Calculated properties

Calculations on the gallium nitride GaN in P6₃mc, hexagonal (wurtzite structure, under a constant hydrostatic pressure of 4 GPa, in shear on (0001) along [1-100], other stresses relaxed, stress and strain counted from the hydrostatic state) with r2SCAN yield a bond distance r_Ga–N (bond with the largest elongation, shear strain 35%) of 2.105 Å.